Calculated properties

thermal NbSi2 ALD on Si-terminated NbSi2(10-12) with Nb(N(CH3)2)5 as the niobium precursor and Si2H6 as the subsequent co-reactant, doses: 10 Pa for 2 s then 100 Pa for 10 s, with 5 s purges by a mean-field microkinetic model on r²SCAN+rVV10//rev-vdW-DF2 (worse than guessing on published processes) (remark: this model missed its lab check; growth from the precursor alone may be false; the model has no sink for the precursor's carbon, so any that stays limits growth; saturation is unsure, as dense layers rebuild the surface; no growth of NbSi2, with solid Si3N4 favoured; that may be false, as this functional puts deposition too far uphill; not yet steady) => net Nb growth per cycle at 100 °C 0.00 atoms/nm², net Si growth per cycle at 100 °C 0.0062 atoms/nm², net Nb growth per cycle at 200 °C 0.00 atoms/nm², net Si growth per cycle at 200 °C 0.00 atoms/nm²
CoSi2(110) slab with Co/Si termination and a CH3C adsorbate layer, slab area 1.21 × 10⁻¹⁴ cm² per cell by rev-vdW-DF2 (remark: not checked against measurements; the surface itself rearranges; a forced packing, past saturation) => adlayer formation energy per adsorbate at 10.7/nm², with gaseous CH4 and H2 as reference states 2.58 eV
IrHCl + Cl channel of gas-phase IrHCl2 dissociation by ωB97M-V//ωB97X-D3(BJ) (remark: not checked against measurements) => bond dissociation energy (BDE) at 0 K 3.70 eV
gallium zinc oxide (amorphous, 5 Ga per 1 Zn), O atom (neighbours Ga at 1.84 Å (which has 5 O), Ga at 1.85 Å (3 O), Zn at 2.04 Å (5 O); 3.39 Å from the defect) at an O vacancy holding two H (charge +1; as H2; the missing O was bonded to 3 Ga; nearest metals Ga at 1.7 Å, Ga at 2.6 Å, Ga at 2.8 Å, Ga at 2.9 Å and Ga at 3.4 Å) by r2SCAN (remark: a learned potential made the glass; this form is never the stable one in HSE06) => l = 0 component of the spin population in the atom's PAW augmentation sphere 0.007 electrons, spin-up minus spin-down p occupancy of the atom's PAW sphere 0.064 electrons
silanol-terminated SiO2(101) in the α-cristobalite structure, α_OH = 4.9 OH/nm² (single silanols only), reaction O-Hf(NEtMe)3* + NH2 → O-Hf(NEtMe)2(NMeCHMe)* + NH3 (hydrogen abstraction by a radical; following O-H* + Hf(NEtMe)4 → O-Hf(NEtMe)3* + HNEtMe; the grafted Hf is bonded to one O and one OH of the surface), slab model with a 1.63 nm² lateral cell by ωB97M-V//r²SCAN+rVV10 (remark: not checked against measurements) => pre-reaction adsorption energy, negative when bound 0.01 eV, reaction energy from separated reactants to separated products -0.83 eV, product-complex energy relative to the separated reactants (products adsorbed, not yet desorbed) -0.96 eV, E_des of the gaseous product 0.13 eV
Ag [#225], substitutional Cu-In pair (both on Ag sites), supercell with 108 lattice sites by r2SCAN (remark: this method missed its lab check on indium's pairs in Cu and Ag) => E_bind for the most energetically favourable geometry found (positive if bound) 0.030 eV
an isolated pair of neutral Si and Cs atoms, lowest electronic state found, relative to the separate atoms by scalar-relativistic Hartree-Fock (remark: not checked against measurements) => pair potential V(r) at r = 0.6 Å 854.5 eV, pair potential V(r) at r = 0.7 Å 523.1 eV, pair potential V(r) at r = 0.8 Å 331.1 eV, pair potential V(r) at r = 0.9 Å 221.1 eV, pair potential V(r) at r = 1 Å 154.4 eV, pair potential V(r) at r = 1.1 Å 110.6 eV
β-Si3N4(0001) surface with 6.0 NH2 groups and 6.0 NH groups per nm², etch step (*N)2SiF2 + HF(g) + MeOH(g) → (*N)SiF3 + *NH + CH3OH(g) (HF breaking the Si-N back bond, with MeOH as the proton's relay; once the site has reacted with 1 HF; the site also has a dative bond to *NH2), simulation box with 1.50 nm² in-plane area by HSE06-D3(BJ)//r²SCAN+rVV10 (remark: not checked against measurements) => reaction energy from separated reactants to separated products -0.52 eV, adsorbed product complex energy with respect to the isolated reactants -0.99 eV
bare Pnma-NiSi(010) (shortest cell edge along b), C atom (in C2H5; bonded to 3 H and C; one of 2 alike) of reacted GaEt3 (split into C2H5Ga (on Ni) and 2 × C2H5 (on Si)), 0.89 nm⁻² coverage by r²SCAN ΔSCF on r²SCAN+rVV10 geometries (remark: not checked against measurements; the thin slab distorts; the surface is metastable, as it has a lower form; other products may be lower) => C 1s XPS chemical shift from C bound to 3 H and one C in gas-phase Ga(C2H5)3, with the work function of the surface before adsorption added -1.20 eV, initial-state part of the C 1s shift (relative to C bonded to 3 H and C in gaseous GaEt3, after adding the adsorbate-free surface's work function) 0.93 eV, final-state (screening) part of the C 1s shift (relative to C bonded to 3 H and C in gaseous GaEt3, after adding the adsorbate-free surface's work function) -2.13 eV
neutral Ti atom interacting with a neutral Ag atom in vacuum, lowest electronic state found, unrestricted calculation by scalar-relativistic r²SCAN => net number of unpaired spins at a separation of 2 Å 3, net number of unpaired spins at a separation of 2.2 Å 3, net number of unpaired spins at a separation of 2.4 Å 3
layer of (001)-oriented m-HfO2 with an amorphous SiO2 underlayer, O atom (bonded to 1 Si at 1.64 Å and 2 Hf at 2.00 to 2.35 Å; 3.4 Å from the defect's centre; at the interface) at an O vacancy (charge 0; 0.2 Å into the monoclinic HfO2 from the interface) in a stack by HSE06 ΔSCF (remark: atoms' shifts narrowly missed their lab check; one small model of the interface) => change in the same atom's O 1s binding energy on introducing the defect 0.07 eV
gaseous P(NH2)⁺, doublet, cation of: amidophosphorus by ωB97X-D3(BJ) => P–N distance 1.586 Å
Si [P63/mmc], I1 stacking fault on (0001) by LDA on r²SCAN geometries (remark: not checked against measurements) => fault energy per unit area -36.7 mJ/m²
pristine (111) facet of Ir, ordered monolayer of the thiol C8H18S (R-SH → RS* + ½ H2, R = octyl), 1-molecule cell, 3.93 molecules/nm² by r²SCAN+rVV10 on rev-vdW-DF2 geometries (remark: not checked against measurements) => work function of the bare surface 5.63 eV
InGaZnO4 in a low-density amorphous state at 4.75 g/cm³, O atom (bonded to 1 Ga and 2 Zn at 1.82 to 1.98 Å), no defects, quench #3 by LAK on r²SCAN geometries (remark: such values missed their lab check; a learned potential made the glass; the sign means little, as η is near 1) => electric quadrupole coupling constant C_Q of the O-17 nucleus -3.43 MHz
wurtzite GaN [P63mc], N on Ga's site, charge +2, Cs symmetry, local vibrational mode: the highest of 7, mainly a stretch of N-N by RPBE at r²SCAN's lattice => harmonic vibrational frequency 872 cm-1